[N12] PdRu (space group P-3m1), 4 + 4 superlattice: theoretical bandgap energy = 0.00 eV